Calculations on Si2Cl6 adsorbed on θ-TaN(0001), with a full layer of NH in the places of the next N (coverage 1.12 per nm², intact) with r2SCAN+rVV10 (remark: an idealized termination) yield a shortest adsorbate-surface Cl(ads)···H(surf) contact (non-bonded) of 2.71 Å, a maximum change in Si–Si bond length upon adsorption of 0.028 Å and a largest Si-Cl bond length change, adsorbed minus free molecule of 0.003 Å.